First-principles data

| Compound | Space group | System | Theory | Remark | Result |
|---|---|---|---|---|---|
| Ge on Si's site near the interface of SiO2 on Si0.75Ge0.25(001) strained to Si | - | 4-coordinated site (all O) in amorphous SiO₂, 5.8 Å away from interface 1 | TASK | one site in one model; shallow levels aren't counted | charge state stable throughout the band gap of Si₀.₇₅Ge₀.₂₅ 0.00 e |
| hydroxyl-covered monoclinic HfO₂(-111) with OH densities of 2.3 nm⁻² (terminal) and 2.3 nm⁻² (bridging) | - | Cl atom (bonded to Hf of the surface) of intact adsorbed SiMe2Cl2, adsorption density 0.76 nm⁻² | r2SCAN on r2SCAN+rVV10 geometries | partly dissociated, with a bond stretched by over 18%; at best metastable, as a reacted form is lower | Q_Bader of Cl (ground state) -0.72 e; Bader charge on core-ionised Cl, counting the hole's positive charge 0.01 e; Bader electrons gained by the adsorbate upon core-hole creation (overestimates the charge transfer) 0.17 |
| bixbyite In2O3 | Ia-3 | Cd on In's site, charge 0, spin 1/2, on the In site with 6 O at a mean 2.19 Å, about C2 symmetry, nucleus: In with 6 O at 2.17 to 2.19 Å, 2.19 Å from the atom with the most spin, mean of 2 alike | DD-PBE0 on HSE06 geometries | the isotropic part lacks core polarization | isotropic part of the ¹¹⁵In hyperfine interaction -75.1 MHz; axial hyperfine parameter b for indium-115 (with A∥ = a + 2b) 1.24 MHz |
| H₃PO₄-assisted reaction of H2O with Si(SiH₃)F₂-H (Si cluster model) that breaks the Si–H bond in aqueous solution | - | 3 additional explicit water molecules, 1 M etchant, associative mechanism | LC-ωPBE-D3(BJ)/SMD//B3LYP-D4 | this method missed its lab check; the change with temperature is unreliable | lg(k/s⁻¹) per bond from Eyring theory at 80 °C and c(etchant) = 1 mol/L 1.1; lg(k/s⁻¹) per bond from Eyring theory at 160 °C and c(etchant) = 1 mol/L 1.6 |
| amorphous ternary oxide containing indium and zinc in a mole ratio of 1 to 1 | - | O atom (bonded to 3 In and 1 Zn; 3.10 Å from the defect) at an O vacancy (charge +2; the missing O was bonded to 2 In and 2 Zn; nearest metals Zn at 2.4 Å, In at 2.5 Å, Zn at 2.7 Å, In at 2.8 Å and Zn at 2.9 Å) | r2SCAN | not checked against measurements; a learned potential made the glass; without the cell's charged background, about 0.2 eV higher per unit of positive charge; with the core hole its sign may differ | initial-state O 1s binding energy relative to the average for oxygen in the defect-free film 0.20 eV; initial-state O 1s core-level shift (CLS) from the same atom's binding energy in the pristine structure 0.13 eV |
| InAs | F-43m | uniaxial tension along [111] superimposed on a constant hydrostatic tensile stress of 2 GPa, other stress components relaxed, stress and strain relative to the hydrostatic state | r2SCAN | - | min. In-As distance at max. stress (neighbors defined at zero strain) 2.7 Å; d_max(In–As) at peak stress over pairs that are neighbors at zero strain 3.04 Å |
| pyridine adsorbed on bare zinc-blende ZnS(110) | - | coverage 0.82 per nm², intact | r2SCAN+rVV10 | this method missed its lab check | E_ads (negative for stable adsorption) -1.32 eV |
| amorphous multicomponent oxide with In, Ga and Zn cations in a mole ratio of 1:3:6 | - | O atom (bonded to 1 In, 1 Ga and 1 Zn; 2.59 Å from the defect) at an O vacancy (charge 0; the missing O was bonded to 1 Ga and 3 Zn; nearest metals Zn at 1.5 Å, Ga at 1.6 Å, Zn at 2.0 Å, Zn at 2.7 Å and Zn at 3.5 Å) | HSE06 on r2SCAN geometries | such values missed their lab check; a learned potential made the glass | C_Q (e²qQ/h) of ¹⁷O 5.47 MHz |
| hexagonal GaN | - | substitutional Ca on the Ga site complexed with substitutional S on the N site, charge +1, spin 1/2, about Cs symmetry, nucleus: Ca with 4 N at 2.18 to 2.53 Å and 1 S at 2.53 Å, part of the defect, 2.22 Å from the atom with the most spin | PBEsol on HSE06 geometries | the isotropic part lacks core polarization | A_iso(⁴³Ca) 4.19 MHz; anisotropic ⁴³Ca hyperfine constant b (A∥ = a + 2b) -6.20 MHz |
| wurtzite ZnO | P6₃mc | substitutional C on the O site, total spin moment of 3 μB in the +1 charge state and 2 μB in the 0 charge state | HSE06 | one charge is never the lowest (negative U); such values missed their lab check | Franck–Condon energy EFC in final charge state +1, from the ground-state geometry of initial charge state 0 0.75 eV; SHR in charge state +1, from the geometry of charge state 0 29; effective mode energy in charge state +1, one-dimensional +1/0 configuration coordinate 21 meV; Franck–Condon energy EFC in final charge state 0, from the ground-state geometry of initial charge state +1 0.83 eV; SHR in charge state 0, from the geometry of charge state +1 30; effective mode energy in charge state 0, one-dimensional +1/0 configuration coordinate 23 meV |
| zinc-blende GaAs | F-43m | B on Ga's site next to a vacancy of Ga, charge -2, spin 1/2, about Cs symmetry, nucleus: Ga with 4 As at 2.45 to 2.49 Å, 5.76 Å from the atom with the most spin | HSE06 | - | Voronoi atomic spin population ρ 0.018 electrons; s-orbital spin population in the atom's PAW sphere 0.003 electrons; site-projected net spin of p character (PAW sphere) 0.013 electrons; d-orbital spin population in the atom's PAW sphere 0.001 electrons |
| the reaction HCOOH* → HCO* + OH* on Rh(111) precovered with 2.5 Me-amd per nm² | - | 1.57 nm² cell, Me-amd: N,N'-dimethylacetamidinate | RPBE//rev-vdW-DF2 | the barrier may be too high, as the path starts above the reactants' lowest state | activation energy (Ea) relative to the adsorbed reactant state 1.18 eV; transition-state energy relative to the separately adsorbed products 0.66 eV |
| RuAl | Pm-3m | randomly placed Al vacancies, 6.1 per 100 lattice sites, or 12% of the Al sites, begun with parallel moments | PBEsol | relaxed without spin | closest Al···Al contact 2.67 Å; closest Al···Ru contact 2.43 Å; closest Ru···Ru contact 2.27 Å |
| gaseous MoCp(OMe)2 | - | name: (cyclopentadienyl)dimethoxomolybdenum | G0W0@ωB97X-D3(BJ)//ωB97X-D3(BJ) | not checked against measurements | binding energy of occupied level 19 counted down from the HOMO, degenerate levels counted once 18.3 eV; binding energy of occupied level 20 counted down from the HOMO, degenerate levels counted once 21.6 eV; binding energy of occupied level 21 counted down from the HOMO, degenerate levels counted once 22.9 eV; binding energy of occupied level 22 counted down from the HOMO, degenerate levels counted once 27.2 eV; binding energy of occupied level 23 counted down from the HOMO, degenerate levels counted once 29.7 eV |
| the reaction N2O* → NO* + N* on Ru(0001) precovered with 1.9 (MeCp) per nm² | - | 1.59 nm² cell | RPBE//rev-vdW-DF2 | - | activation energy (Ea) relative to the adsorbed reactant state 0.10 eV; transition-state energy relative to the separately adsorbed products 2.33 eV; transition-state energy referenced to the vapour-phase reactant -0.12 eV |
| GaAs (F-43m) at 6.25% Hf occupancy of the Ga site (1.4×10²¹ Hf atoms per cm³) | - | periodic dopants in the neutral charge state, lattice vectors of the r2SCAN-relaxed undoped host, spin-orbit effects omitted | TASK on r2SCAN geometries | not checked against measurements | electron–dopant scattering potential (rms matrix element × cell volume) for states 1.11 Å⁻¹ apart and 0.41 eV from the band edge 71 eV Å³ |